r2SCAN+rVV10 predicts that Suzuki-type Li6MgBr8 in Fm-3m has a density of 3.63 g/cm³, an energy above competing phases of 0 meV/atom and a cohesive energy of 3.29 eV/atom.
r²SCAN gives YCo9Si4 in I4/mcm a density of 7.20 g/cm³, an energy above competing phases of 9 meV/atom, a cohesive energy of 5.07 eV/atom and a states at Fermi level of 0.33 per eV per atom.
r²SCAN predicts that CdUO4 in R-3m has a density of 9.12 g/cm³, an energy above competing phases of 17 meV/atom and a cohesive energy of 5.62 eV/atom.
r²SCAN gives Co7Ge in Pmm2 a density of 9.15 g/cm³, an energy above competing phases of 54 meV/atom, a cohesive energy of 4.59 eV/atom and a states at Fermi level of 0.66 per eV per atom.
r²SCAN predicts that Ti63Ga in Fmm2 has a density of 4.64 g/cm³, an energy above competing phases of 26 meV/atom, a cohesive energy of 4.66 eV/atom and a states at Fermi level of 0.84 per eV per atom.
r²SCAN gives Ga2SbAs in I-42d a density of 5.44 g/cm³, an energy above competing phases of 17 meV/atom and a cohesive energy of 3.10 eV/atom.
r²SCAN gives In2S5 in P2_1/c a density of 3.24 g/cm³, an energy above competing phases of 150 meV/atom and a cohesive energy of 3.19 eV/atom.
r²SCAN gives CuInSeS in I212121 a density of 5.27 g/cm³, an energy above competing phases of 5 meV/atom and a cohesive energy of 3.54 eV/atom.
r²SCAN predicts that Mg2MnIr5B2 in P4/mbm has a density of 13.96 g/cm³, an energy above competing phases of -31 meV/atom, a cohesive energy of 5.99 eV/atom and a states at Fermi level of 0.28 per eV per atom.
r2SCAN+rVV10 predicts that PbY4Te3 in I4/mmm has a density of 6.67 g/cm³, an energy above competing phases of 1 meV/atom, a cohesive energy of 4.92 eV/atom and a states at Fermi level of 0.39 per eV per atom.
r²SCAN gives NiCu5 in Cmmm a density of 9.28 g/cm³, an energy above competing phases of 14 meV/atom, a cohesive energy of 4.01 eV/atom and a states at Fermi level of 0.35 per eV per atom.
r²SCAN predicts that Y2Au2Zn15 in R-3m has a density of 8.56 g/cm³, an energy above competing phases of 3 meV/atom, a cohesive energy of 2.27 eV/atom and a states at Fermi level of 0.31 per eV per atom.
r²SCAN gives hexagonal antiperovskite Ba3SbN in P6_3/mmc a density of 5.45 g/cm³, an energy above competing phases of -123 meV/atom and a cohesive energy of 3.77 eV/atom.
r2SCANh predicts that orthorhombic perovskite TbCoO3 has a density of 8.67 g/cm³ and an energy above competing phases of -30 meV/atom.
r2SCAN+rVV10 predicts that Tl3InS2 in P3m1 has a density of 7.73 g/cm³, an energy above competing phases of 88 meV/atom, a cohesive energy of 3.03 eV/atom and a states at Fermi level of 0.18 per eV per atom.
HSE gives SrSm2Mo4O16 in C2/c a density of 5.28 g/cm³.
r²SCAN predicts that Cu2CdGeTe3Se in Cm has a density of 5.91 g/cm³, an energy above competing phases of 23 meV/atom and a cohesive energy of 3.03 eV/atom.
r2SCAN+rVV10 gives MgCuIn in F-43m a density of 5.69 g/cm³, an energy above competing phases of 54 meV/atom, a cohesive energy of 2.94 eV/atom and a states at Fermi level of 0.38 per eV per atom.
r²SCAN gives CaGeO3 in I4_1/a a density of 4.41 g/cm³, an energy above competing phases of -9 meV/atom and a cohesive energy of 5.43 eV/atom. When it is measured, the density is 4.44 g/cm³ (garnet).
r²SCAN predicts that KTiTaO5 in Pnma has a density of 5.13 g/cm³, an energy above competing phases of 20 meV/atom and a cohesive energy of 6.52 eV/atom.
r²SCAN predicts that Ag3AsSe3 in R3c has a density of 6.29 g/cm³, an energy above competing phases of 18 meV/atom and a cohesive energy of 2.86 eV/atom.
r²SCAN gives MgNb15N20 in Cm (spin-unpolarized) a density of 6.96 g/cm³, a cohesive energy of 6.60 eV/atom and a states at Fermi level of 0.124 per eV per atom.
r2SCAN+rVV10 gives Sc2SnO2 in I4/mmm a density of 4.73 g/cm³, an energy above competing phases of 87 meV/atom, a cohesive energy of 6.24 eV/atom and a states at Fermi level of 0.17 per eV per atom.
r²SCAN predicts that LaNi6Si4 in P-6m2 has a density of 7.01 g/cm³, an energy above competing phases of 49 meV/atom, a cohesive energy of 5.20 eV/atom and a states at Fermi level of 0.54 per eV per atom.